We ran rev-vdW-DF2 on the reaction Si2H6* → 2 SiH3* on Mo(110) precovered with 10.7 Si per nm² (1.12 nm² cell) (remark: not checked against measurements) and found that its reaction energy for separately adsorbed reactants and products is -1.29 eV.